Calculated properties

* p(2×2) asymmetric-dimer reconstruction of clean Si(100), Cl atom (bonded to Al, and to Si of the surface; one of 2 alike) of intact adsorbed AlCl3, adsorption density 0.85 nm⁻²: PBEsol ΔSCF on r²SCAN+rVV10 geometries (remark: its lab check passed, but had no case like this) chlorine 2p3/2 ionisation energy referred to the adsorbate-free surface's vacuum level after calibration against a single measured line 204.76 eV
* am-SiO2 with a surface OH concentration of 4.1 per nm², Cl atom (in AlCl; bonded to Al) of the adsorbed product of the step O-H* + O-AlMeCl* → (O)2AlCl* + CH4 (earlier: AlMe2Cl monomer binds at O-H and loses Me as CH4), adsorption density 0.69 nm⁻²: PBEsol ΔSCF on r²SCAN+rVV10 geometries (remark: its lab check passed, but had no case like this; one small patch, and a learned potential made the glass; the surface is metastable, as it has a lower form; the product may have lower forms) chlorine 2p3/2 ionisation energy referred to the adsorbate-free surface's vacuum level after calibration against a single measured line 204.94 eV
* Ru(0001) surface with a 1/4 ML p(2×2) oxygen adlayer in hcp hollow sites, Cl atom (in Cl3Hf; bonded to Hf, and to Ru of the surface; one of 2 alike) of the adsorbed product of the step HfCl4 → HfCl3* + Cl*, adsorption density 0.99 nm⁻²: r²SCAN ΔSCF on r²SCAN+rVV10 geometries (remark: its lab check passed, but had no case like this; the product may have lower forms) binding energy E_b of the chlorine 2p3/2 level with respect to the Fermi energy after calibration to one experimental line 198.48 eV
* α-Al2O3 (0001) (hydroxylated, bridging OH: 15.3 nm⁻²), Cl atom (in Cl3HMoO; bonded to Mo; one of 3 alike) of the adsorbed product of the step O-MoCl4* + H2O → O-MoCl3(OH)* + HCl (earlier: MoCl5 binds at O-H and loses Cl as HCl), adsorption density 0.73 nm⁻²: PBEsol ΔSCF on r²SCAN+rVV10 geometries (remark: its lab check passed, but had no case like this; the product may have lower forms) chlorine 2p3/2 ionisation energy referred to the adsorbate-free surface's vacuum level after calibration against a single measured line 202.81 eV